| formula | symmetry | functional | result |
|---|---|---|---|
| rhombohedral MnPd12Cu6 | #148 | DFT (r2SCAN) | EFG tensor eigenvalue Vzz for Mn -0.26 ×10²¹ V/m²; (Vxx − Vyy)/Vzz at the Mn site 0.00; Mn quadrupolar coupling constant CQ (absolute value) 2.06 MHz; highest nuclear quadrupole resonance frequency of manganese 0.619 MHz; EFG tensor eigenvalue Vzz for Cu 0.58 ×10²¹ V/m²; (Vxx − Vyy)/Vzz at the Cu site 0.93 |
| orthorhombic ZrNi2Cu | #59 | DFT (r2SCAN) | mean Bader charge on zirconium atoms 1.58 e; mean Bader charge on nickel atoms -0.59 e; mean Bader charge on copper atoms -0.40 e |
| hexagonal La3Ag3Au2 | #189 | DFT (r2SCAN) | elastic modulus c11 92.0 GPa; elastic modulus c12 49.1 GPa; elastic modulus c13 58.0 GPa; elastic modulus c33 93.5 GPa; elastic modulus c44 24.1 GPa |
| monoclinic NaFeAmWO6 | #4 | r²SCAN+U | V/N 12.0 Å³/atom |